With LAK on r2SCAN geometries, we obtain for an In atom (neighbours O at 2.05, 2.09, 2.10, 2.15 and 2.32 Å; nearest metal In at 3.20 Å; 4.94 Å from the defect) at an O vacancy (charge +1; the missing O was bonded to 2 Ga and 1 Zn; nearest metals Ga at 1.8 Å, Ga at 1.8 Å, Zn at 2.1 Å, Ga at 2.9 Å and Zn at 3.5 Å) in a-InGaZnO (In:Ga:Zn = 1:3:2) (remark: a learned potential made the glass; this form is never the stable one in HSE06) a net s spin on the atom (in its PAW sphere) of 0.001 electrons, a net p spin on the atom (in its PAW sphere) of 0.001 electrons and a net d spin on the atom (in its PAW sphere) of 0.000 electrons.
Calculations on an O atom (neighbours Ga at 1.84 Å (which has 5 O), Ga at 1.90 Å (4 O), In at 2.23 Å (3 O); 3.61 Å from the defect) at an O vacancy holding one H (charge 0; as H on metal; the missing O was bonded to 1 In and 3 Ga; nearest metals Ga at 2.1 Å, In at 2.1 Å, Ga at 2.3 Å, Ga at 2.4 Å and Ga at 3.3 Å) in amorphous InGaO_x (In/Ga = 1/2) with DFT-r2SCAN (remark: a learned potential made the glass; this form is never the stable one in HSE06) yield a net s spin on the atom (in its PAW sphere) of 0.008 electrons and a net p spin on the atom (in its PAW sphere) of 0.042 electrons.
Calculations on a Zn atom (neighbours O at 1.90, 1.93 and 1.96 Å; nearest metal Zn at 2.97 Å; 1.92 Å from the defect) with the most spin in its sphere at an O vacancy (charge +1; the missing O was bonded to 4 Zn; nearest metals Zn at 1.8 Å, Zn at 1.8 Å, Zn at 1.9 Å, Zn at 2.1 Å and Ga at 3.4 Å) in a-InGaZnO (In:Ga:Zn = 5:1:6) with LAK on r2SCAN geometries (remark: a learned potential made the glass; it may ionize in a larger cell; this form is never the stable one in HSE06) yield a net s spin on the atom (in its PAW sphere) of 0.032 electrons, a net p spin on the atom (in its PAW sphere) of 0.041 electrons and a net d spin on the atom (in its PAW sphere) of 0.012 electrons.
With DFT-r2SCAN, we obtain for a Zn atom (neighbours O at 1.93, 1.98, 2.01 and 2.08 Å; H at 1.70 Å; nearest metal In at 2.92 Å; 1.7 Å from the defect) at interstitial H (charge 0; as H on metal; nearest metals Zn at 1.7 Å, In at 2.5 Å, In at 2.7 Å, Zn at 2.9 Å and In at 3.1 Å) in a-InGaZnO (In:Ga:Zn = 4:1:1) (remark: a learned potential made the glass; the structure isn't a minimum in HSE06; this form is never the stable one in HSE06) a net s spin on the atom (in its PAW sphere) of -0.012 electrons, a net p spin on the atom (in its PAW sphere) of -0.001 electrons and a net d spin on the atom (in its PAW sphere) of 0.073 electrons.
With HSE06 on r2SCAN geometries, we obtain for an O atom (neighbours Ga at 1.94 Å (which has 5 O), Zn at 1.95 Å (4 O), In at 2.21 Å (5 O), In at 2.33 Å (4 O); 4.62 Å from the defect) at an O vacancy holding two H (charge +1; as one H on metal and a hydroxyl; the missing O was bonded to 1 In, 1 Ga and 1 Zn; nearest metals Ga at 1.7 Å, Zn at 2.0 Å, Zn at 2.9 Å, In at 3.0 Å and In at 3.6 Å) in InGaZnO$_{4}$ in a low-density amorphous state at 5.24 g/cm³ (remark: a learned potential made the glass) a net s spin on the atom (in its PAW sphere) of 0.008 electrons and a net p spin on the atom (in its PAW sphere) of 0.045 electrons.
With LAK on r2SCAN geometries, we obtain for a Ga atom (neighbours O at 1.79, 1.83, 1.84 and 1.91 Å; nearest metal Ga at 2.68 Å; 4.39 Å from the defect) at an O vacancy (charge +1; the missing O was bonded to 3 Ga; nearest metals Ga at 1.7 Å, Ga at 2.4 Å, Zn at 3.3 Å, Zn at 3.4 Å and Ga at 3.5 Å) in amorphous GaZnO_x (Ga/Zn = 2/1) (remark: a learned potential made the glass; this form is never the stable one in HSE06) a net s spin on the atom (in its PAW sphere) of 0.004 electrons, a net p spin on the atom (in its PAW sphere) of 0.004 electrons and a net d spin on the atom (in its PAW sphere) of 0.001 electrons.
With DFT-r2SCAN, we obtain for a Ga atom (neighbours O at 1.81, 1.83, 1.88 and 1.92 Å; nearest metal Zn at 3.16 Å; 4.95 Å from the defect) at an O vacancy (charge +1; the missing O was bonded to 1 Ga and 3 Zn; nearest metals Zn at 1.4 Å, Zn at 2.1 Å, Zn at 2.2 Å, Ga at 2.3 Å and Zn at 3.4 Å) in amorphous GaZnO_x (Ga/Zn = 1/5) (remark: a learned potential made the glass; this form is never the stable one in HSE06) a net s spin on the atom (in its PAW sphere) of 0.002 electrons, a net p spin on the atom (in its PAW sphere) of 0.003 electrons and a net d spin on the atom (in its PAW sphere) of 0.001 electrons.
Calculations on an O atom (neighbours Zn at 1.90 Å (which has 4 O), Zn at 1.95 Å (4 O), In at 2.08 Å (4 O); 2.97 Å from the defect) at an O vacancy (charge +1; the missing O was bonded to 1 In and 2 Zn; nearest metals Zn at 1.9 Å, In at 2.0 Å, Zn at 2.9 Å, Zn at 3.3 Å and Zn at 3.4 Å) in amorphous In-Zn oxide (In:Zn = 1:2) with DFT-r2SCAN (remark: a learned potential made the glass; it may ionize in a larger cell; this form is never the stable one in HSE06) yield a net s spin on the atom (in its PAW sphere) of 0.012 electrons and a net p spin on the atom (in its PAW sphere) of 0.079 electrons.
With LAK on r2SCAN geometries, we obtain for a Ga atom (neighbours O at 1.89, 1.90 and 1.93 Å; nearest metal Ga at 2.88 Å; 1.68 Å from the defect) with the most spin in its sphere at an O vacancy (charge +1; the missing O was bonded to 2 Ga and 1 Zn; nearest metals Ga at 1.7 Å, Zn at 2.0 Å, Ga at 2.6 Å, Zn at 3.4 Å and Ga at 3.5 Å) in a-InGaZnO (In:Ga:Zn = 1:2:1) (remark: a learned potential made the glass; this form is never the stable one in HSE06) a net s spin on the atom (in its PAW sphere) of 0.176 electrons, a net p spin on the atom (in its PAW sphere) of 0.130 electrons and a net d spin on the atom (in its PAW sphere) of -0.002 electrons.
Calculations on an O atom (neighbours Zn at 1.87 Å (which has 3 O), Zn at 1.88 Å (4 O), Zn at 1.98 Å (4 O); 2.46 Å from the defect) at interstitial H (charge 0; as a hydroxyl; nearest metals Ga at 2.4 Å, Zn at 2.5 Å, Ga at 2.6 Å, Zn at 2.7 Å and Zn at 2.8 Å) in amorphous GaZnO_x (Ga/Zn = 1/2) with DFT-r2SCAN (remark: a learned potential made the glass; this form is never the stable one in HSE06) yield a net s spin on the atom (in its PAW sphere) of 0.008 electrons and a net p spin on the atom (in its PAW sphere) of 0.059 electrons.
With DFT-r2SCAN, we obtain for a Ga atom (neighbours O at 1.82, 1.90, 1.91 and 1.92 Å; nearest metal Ga at 3.04 Å; 1.59 Å from the defect) at an O vacancy (charge +1; the missing O was bonded to 3 Ga; nearest metals Ga at 1.6 Å, Ga at 2.0 Å, Ga at 2.1 Å, Zn at 3.1 Å and Ga at 3.1 Å) in amorphous GaZnO_x (Ga/Zn = 5/1) (remark: a learned potential made the glass; this form is never the stable one in HSE06) a net s spin on the atom (in its PAW sphere) of 0.007 electrons, a net p spin on the atom (in its PAW sphere) of 0.008 electrons and a net d spin on the atom (in its PAW sphere) of 0.006 electrons.
With DFT-r2SCAN, we obtain for an H atom (neighbours Ga at 1.71 Å (which has 3 O), Ga at 1.74 Å (4 O); nearest O at 2.50 and 2.58 Å) at an O vacancy holding one H (charge 0; as H on metal; the missing O was bonded to 3 Ga; nearest metals Ga at 1.8 Å, Ga at 1.8 Å, Ga at 1.9 Å, Ga at 3.1 Å and Ga at 3.7 Å) in amorphous Ga2O3 (remark: a learned potential made the glass; this form is never the stable one in HSE06) a net s spin on the atom (in its PAW sphere) of 0.000 electrons.
Calculations on an O atom (neighbours Zn at 1.89 Å (which has 4 O), In at 2.05 Å (5 O), In at 2.13 Å (5 O); 2.7 Å from the defect) at an O vacancy (charge +1; the missing O was bonded to 3 In and 1 Zn; nearest metals Zn at 1.8 Å, In at 2.2 Å, In at 2.3 Å, In at 2.5 Å and In at 3.6 Å) in amorphous In-Ga-Zn oxide (In:Ga:Zn = 5:1:3) with DFT-r2SCAN (remark: a learned potential made the glass; it may ionize in a larger cell; this form is never the stable one in HSE06) yield a net s spin on the atom (in its PAW sphere) of 0.004 electrons and a net p spin on the atom (in its PAW sphere) of 0.025 electrons.
With LAK on r2SCAN geometries, we obtain for an H atom (neighbours Zn at 1.67 Å (which has 3 O), In at 2.32 Å (5 O); nearest O at 2.72 and 2.74 Å) at an O vacancy holding one H (charge 0; as H on metal; the missing O was bonded to 1 In, 2 Ga and 1 Zn; nearest metals Ga at 1.7 Å, Ga at 1.9 Å, Zn at 1.9 Å, In at 2.6 Å and Ga at 3.2 Å) in a-InGaZnO (In:Ga:Zn = 1:3:6) (remark: a learned potential made the glass; this form is never the stable one in HSE06) a net s spin on the atom (in its PAW sphere) of 0.056 electrons.
With HSE06 on r2SCAN geometries, we obtain for an O atom (neighbours Ga at 1.81 Å (which has 3 O), Ga at 1.83 Å (4 O), In at 2.18 Å (6 O); 3.02 Å from the defect) at an O vacancy (charge +1; the missing O was bonded to 1 Ga and 3 Zn; nearest metals Ga at 1.8 Å, Zn at 1.9 Å, Zn at 2.4 Å, Zn at 2.4 Å and Zn at 3.3 Å) in a-InGaZnO (In:Ga:Zn = 2:1:3) (remark: a learned potential made the glass; it may ionize in a larger cell; this form is never the stable one in HSE06) a net s spin on the atom (in its PAW sphere) of 0.003 electrons and a net p spin on the atom (in its PAW sphere) of 0.047 electrons.
Calculations on a Zn atom (neighbours O at 1.87, 1.96 and 1.99 Å; nearest metal Zn at 2.73 Å; 4.22 Å from the defect) at an O vacancy holding one H (charge 0; as H on metal; the missing O was bonded to 1 Ga and 2 Zn; nearest metals Ga at 1.8 Å, Zn at 2.1 Å, Zn at 2.7 Å, Zn at 2.8 Å and Zn at 3.7 Å) in a-InGaZnO (In:Ga:Zn = 1:1:2) with LAK on r2SCAN geometries (remark: a learned potential made the glass; it may ionize in a larger cell; this form is never the stable one in HSE06) yield a net s spin on the atom (in its PAW sphere) of 0.025 electrons, a net p spin on the atom (in its PAW sphere) of 0.031 electrons and a net d spin on the atom (in its PAW sphere) of 0.014 electrons.
With DFT-r2SCAN, we obtain for a Ga atom (neighbours O at 1.83, 1.85, 1.86 and 1.92 Å; nearest metal Zn at 2.93 Å; 6.03 Å from the defect) at an O vacancy holding one H (charge 0; as H on metal; the missing O was bonded to 3 Ga; nearest metals Ga at 1.8 Å, Ga at 1.9 Å, Ga at 2.3 Å, Zn at 3.1 Å and Zn at 3.2 Å) in amorphous GaZnO_x (Ga/Zn = 1/1) (remark: a learned potential made the glass; this form is never the stable one in HSE06) a net s spin on the atom (in its PAW sphere) of -0.001 electrons, a net p spin on the atom (in its PAW sphere) of -0.002 electrons and a net d spin on the atom (in its PAW sphere) of 0.000 electrons.
Calculations on an In atom (neighbours O at 2.08, 2.09, 2.10, 2.12 and 2.22 Å; nearest metal Ga at 2.88 Å; 2.6 Å from the defect) at an O vacancy (charge +1; the missing O was bonded to 3 In and 1 Ga; nearest metals Ga at 1.8 Å, In at 2.3 Å, In at 2.6 Å, In at 2.7 Å and Ga at 3.6 Å) in amorphous In-Ga oxide (In:Ga = 1:1) with LAK on r2SCAN geometries (remark: a learned potential made the glass; this form is never the stable one in HSE06) yield a net s spin on the atom (in its PAW sphere) of 0.001 electrons, a net p spin on the atom (in its PAW sphere) of -0.001 electrons and a net d spin on the atom (in its PAW sphere) of 0.001 electrons.
Calculations on an In atom (neighbours O at 2.04, 2.10, 2.17, 2.25, 2.25 and 2.34 Å; nearest metal Zn at 2.98 Å; 3.95 Å from the defect) at an O vacancy holding two H (charge +1; as two H on metals; the missing O was bonded to 4 In and 1 Zn; nearest metals Zn at 1.9 Å, In at 2.4 Å, In at 2.6 Å, In at 2.8 Å and In at 2.8 Å) in amorphous InZnO_x (In/Zn = 5/1) with DFT-r2SCAN (remark: a learned potential made the glass; the structure isn't a minimum in HSE06; this form is never the stable one in HSE06) yield a net s spin on the atom (in its PAW sphere) of -0.001 electrons, a net p spin on the atom (in its PAW sphere) of -0.001 electrons and a net d spin on the atom (in its PAW sphere) of 0.000 electrons.
Calculations on a Zn atom (neighbours O at 1.93, 1.98, 2.01 and 2.11 Å; H at 1.67 Å; nearest metal In at 2.95 Å; 1.67 Å from the defect) at interstitial H (charge 0; as H on metal; nearest metals Zn at 1.7 Å, Zn at 1.7 Å, Zn at 2.4 Å, Zn at 2.5 Å and Zn at 2.9 Å) in amorphous In-Zn oxide (In:Zn = 1:5) with LAK on r2SCAN geometries (remark: a learned potential made the glass; the structure isn't a minimum in HSE06; this form is never the stable one in HSE06) yield a net s spin on the atom (in its PAW sphere) of -0.010 electrons, a net p spin on the atom (in its PAW sphere) of 0.000 electrons and a net d spin on the atom (in its PAW sphere) of 0.086 electrons.
With DFT-r2SCAN, we obtain for an In atom (neighbours O at 2.10, 2.15, 2.19, 2.23, 2.25 and 2.27 Å; nearest metal Ga at 2.99 Å; 4.2 Å from the defect) at an O vacancy (charge +1; the missing O was bonded to 4 In; nearest metals In at 2.1 Å, In at 2.1 Å, In at 2.4 Å, In at 2.4 Å and Ga at 3.8 Å) in amorphous In-Ga oxide (In:Ga = 2:1) (remark: a learned potential made the glass; it may ionize in a larger cell) a net s spin on the atom (in its PAW sphere) of 0.003 electrons, a net p spin on the atom (in its PAW sphere) of 0.002 electrons and a net d spin on the atom (in its PAW sphere) of 0.001 electrons.
Calculations on an In atom (neighbours O at 2.07, 2.12, 2.16, 2.26, 2.29 and 2.52 Å; nearest metal Ga at 2.90 Å; 4.47 Å from the defect) at an O vacancy (charge +1; the missing O was bonded to 3 Ga; nearest metals Ga at 1.6 Å, Ga at 1.8 Å, Ga at 2.1 Å, Ga at 3.2 Å and Ga at 3.9 Å) in amorphous In-Ga oxide (In:Ga = 1:5) with DFT-r2SCAN (remark: a learned potential made the glass; this form is never the stable one in HSE06) yield a net s spin on the atom (in its PAW sphere) of 0.001 electrons, a net p spin on the atom (in its PAW sphere) of 0.001 electrons and a net d spin on the atom (in its PAW sphere) of 0.001 electrons.
With LAK on r2SCAN geometries, we obtain for a Ga atom (neighbours O at 1.87, 1.92, 1.96 and 2.07 Å; nearest metal Zn at 2.94 Å; 1.86 Å from the defect) with the most spin in its sphere at an O vacancy (charge +1; the missing O was bonded to 1 In, 2 Ga and 1 Zn; nearest metals Ga at 1.8 Å, Ga at 1.9 Å, In at 2.2 Å, Zn at 2.2 Å and In at 3.7 Å) in a-InGaZnO (In:Ga:Zn = 2:1:1) (remark: a learned potential made the glass; this form is never the stable one in HSE06) a net s spin on the atom (in its PAW sphere) of 0.031 electrons, a net p spin on the atom (in its PAW sphere) of 0.046 electrons and a net d spin on the atom (in its PAW sphere) of 0.011 electrons.
Calculations on an In atom (neighbours O at 2.09, 2.14, 2.16, 2.19 and 2.25 Å; nearest metal In at 3.24 Å; 4.52 Å from the defect) at an O vacancy (charge +1; the missing O was bonded to 1 In and 3 Zn; nearest metals In at 2.1 Å, Zn at 2.2 Å, Zn at 2.5 Å, Zn at 2.7 Å and Zn at 3.3 Å) in a-InGaZnO (In:Ga:Zn = 3:1:1) with LAK on r2SCAN geometries (remark: a learned potential made the glass; it may ionize in a larger cell; this form is never the stable one in HSE06) yield a net s spin on the atom (in its PAW sphere) of 0.005 electrons, a net p spin on the atom (in its PAW sphere) of 0.000 electrons and a net d spin on the atom (in its PAW sphere) of 0.000 electrons.